| crystal | system | functional | remark | result |
|---|---|---|---|---|
| glassy GeSe2 | reaction Ge-Se + NH3 → Ge-NH2 + H-Se of one molecule with one Ge-Se bond, at one typical 2.4 Å bond of the attacked GeSe4 unit, leaving Se shared by 2 Ge with a bond angle of 101°, molecule adjacent prior to reaction | r2SCAN+rVV10 | a learned potential made the glass | distance between the attacked Ge and the leaving Se 2.44 angstrom; distance between the attacked Ge and the N of the molecule 2.30 angstrom; distance between the attacking molecule's nitrogen and the transferring hydrogen 1.02 angstrom; internuclear distance r from the migrating H to the leaving-group Se 3.26 angstrom |
| glassy GeSe | reaction Ge-Se + CH3OH → Ge-OCH3 + H-Se of one molecule with one Ge-Se bond, at one 2.4 Å bond picked as typical, with the attacked Ge bonded to 2 Se and 2 Ge, and the leaving Se to 2 Ge at an angle of 96° to the bond, in the product | r2SCAN+rVV10 | a learned potential made the glass; the search may have missed a lower form | distance between the attacked Ge and the leaving Se 3.18 angstrom; distance between the attacked Ge and the O of the molecule 1.83 angstrom; distance between the attacking molecule's oxygen and the transferring hydrogen 4.85 angstrom; internuclear distance r from the migrating H to the leaving-group Se 1.48 angstrom |